When the (10-10) surface plane of La3AgSnS7 (space group P63) is calculated with DFT (r2SCAN) (remark: on (10−10), next to La and S), the Ea(H2* dissociation, r2SCAN) is 1.22 eV, the r2SCAN H2(g) dissociative chemisorption barrier is 1.074 eV and the r2SCAN TS energy for H2 dissociation relative to the gas-phase molecule and clean surface is 1.07 eV.